First-principles data

[DFT (PBEsol)] LiRbS (space group P4/nmm), antimony dopant on a sulfur site (SbS), 1-in-8 replacement: net spin moment of the cell = 1 μB, largest spin moment on one atom = 0.265 μB
[DFT (PBE)] ZnMgSe₂ (space group P3m1), neutral zinc vacancy (VZn), supercell of 36 atoms: net spin moment of the cell = 1.999 μB, largest spin moment on one atom = 0.212 μB
[DFT (PBEsol)] SrBaCl₄ (space group P4/mmm), neutral barium vacancy (VBa), supercell of 24 atoms: net spin moment of the cell = 1.92 μB, largest spin moment on one atom = 0.142 μB
[LDA+U] MnO (space group R-3m), neutral Li interstitial, 28-atom cell (remark: doubtful): net spin moment of the cell = 0.310 μB, largest spin moment on one atom = 3.998 μB
[revPBE+D3] thortveitite-type dimagnesium diphosphate, germanium dopant on a phosphorus site (GeP), dopant: Ge, 25%: net spin moment of the cell = 1 μB, largest spin moment on one atom = 0.131 μB
[r2SCAN meta-GGA] Na3SbSe3 (space group P213), neutral Se-on-Sb antisite, 28-atom cell: net spin moment of the cell = 1 μB, largest spin moment on one atom = 0.173 μB
[DFT (PBEsol)] Ag₂MgSiS₄ (space group I-4), neutral silicon antisite on the sulfur site (SiS), supercell of 32 atoms: net spin moment of the cell = 1.998 μB, largest spin moment on one atom = 0.342 μB
[PBE+U] rhombohedral barium titanium oxide, nitrogen dopant on an oxygen site (NO), dopant: N, 8.33%: net spin moment of the cell = 1 μB, largest spin moment on one atom = 0.715 μB